1. BaHfS3 [Cmmm], substitutional vanadium on the hafnium site, 1 in every 6 substituted: SevenNet-0 (machine-learned potential) ΔE_sub 3.08 eV
2. Cd5S3Te2 [Cm], Cl substituting for S (site 3 of 3), 1 in 9: DFT (r2SCAN) ΔE_sub 0.63 eV
3. wurtzite ZnSe [P6_3mc], substitutional tungsten on the zinc site, 1 in every 18 substituted: DFT (PBEsol) ΔE_sub 5.08 eV
4. LiPbBr3 [P2_1/m], substitutional copper on the lead site, 1 in every 6 substituted: hybrid DFT (HSE06) ΔE_sub 1.96 eV